LDA predicts that TiO2 anatase (coherently strained (112) film, biaxial ε∥ = -0.5%, C2/c symmetry) (remark: not checked against measurements) has a strain energy with respect to the stress-free structure of 1.1 meV per formula unit and a ½(σ11 + σ22) in the film plane (positive when tensile) of -1.1 GPa.